First-principles data

We ran linear response in PBEsol on antiperovskite InTi3C and found that its electron-phonon coupling parameter λ_el-ph is 0.26. When CoLiTe2 (P-3m1, trigonal) is calculated with linear response in PBEsol, the electron-phonon coupling parameter λ_el-ph is 0.24. We ran linear response in PBEsol on β″-Al3Mg and found that its electron-phonon coupling parameter λ_el-ph is 0.40. We ran linear response in PBEsol on BiNb3 (Pm-3n, cubic) and found that its electron-phonon coupling parameter λ_el-ph is 0.40.